compound; symmetry; functional; enthalpy of formation [eV per atom]; observed
rhombohedral AlGaIn3N5; R3m; DFT-LDA; -0.67; -
orthorhombic Sn8AuCo; C222; r2SCAN meta-GGA; 0.05; -
tetragonal InAuMn6C2; P4/mmm; MACE-MPA-0 (machine-learned potential); -0.05; -
rhombohedral Sc3Y2N5; R-3m; AM05; -2.07; -
Ga2NP; P3m1; DFT (PBE); -0.18; -
rhombohedral ZrSiO4; R-3m; DFT (PBE); -2.87; ZrSiO4 (zircon, I41/amd): formation enthalpy -2023.8 kJ/mol (298 K)
rhombohedral ZrSi4Ge5; R3m; DFT-LDA; 0.14; -
Cd2Hg4S3Te3; P3m1; PET-MAD-S 1.6 (machine-learned potential); -0.36; -
hexagonal HfSiC2; P63mc; MACE-MPA-0 (machine-learned potential); 0.06; -
rhombohedral Al3In2P2As3; R3m; DFT (PBEsol); -0.34; -
tetragonal Ag5FBr4; I4/mmm; DFT (PBEsol); -0.44; -
CaSnS3; R3m; PET-OMat-S (machine-learned potential); -0.78; -